Calculated properties

1. HfZrO4 (Pc), Si on Hf's site next to W on Hf's site, polar orthorhombic phase, Hf and Zr in alternate (001) planes, charge +1, spin 1/2, about C1 symmetry, nucleus: W with 7 O at 1.87 to 2.36 Å, part of the defect and with the most spin: HSE06 (remark: transition-metal guests' couplings missed their lab check; much of the isotropic part may be the PAW potential's error; the PAW potential made test molecules' isotropic parts too large; the orbital term is left out, and may be large; the isotropic part lacks core polarization; in a test radical the isotropic part was over 25% off the all-electron value) principal ¹⁸³W hyperfine coupling constant (smallest in magnitude) -142 MHz, tungsten-183 principal hyperfine parameter (middle by magnitude) -151 MHz, largest-magnitude principal value of the ¹⁸³W hyperfine tensor -254 MHz
2. isolated slab with 6 metal-atom layers built from bulk P21/c Hf0.5Zr0.5O2 in the (-111) orientation, Hf and Zr alternating plane by plane, bare surfaces, 1 Be on Hf sites and 1 O vacancy per 44 Å² lateral cell, dopants in the middle layers: PBEsol on r2SCAN+rVV10 geometries (remark: not checked against measurements) solution energy per Be, taking up wurtzite BeO and giving off monoclinic HfO2 2.975 eV per Be, absolute change on doping in the vacuum-level difference between the two faces 0.32 eV
3. amorphous In-Ga-Zn-O (In:Ga:Zn = 5:1:6), In atom (bonded to 4 O; to 5 O without the defect; 2.35 Å from the defect) at an O vacancy (charge 0; the missing O was bonded to 3 In and 1 Zn; nearest metals Zn at 1.6 Å, In at 2.1 Å, In at 2.3 Å, In at 2.8 Å and In at 2.9 Å): r²SCAN (remark: such values missed their lab check, which had only other elements; a learned potential made the glass) C_Q (e²qQ/h) of ¹¹⁵In 263 MHz, asymmetry ηQ of the quadrupole coupling tensor 0.28
4. Pd2Si (P-62m), C diffusing interstitially, top saddle of the [001] path, C neighbours: 1 Si, 4 Pd, Si relaxed off ideal sites: r²SCAN (remark: rough, from a coarse k-mesh) defect relaxation volume 13.0 Å3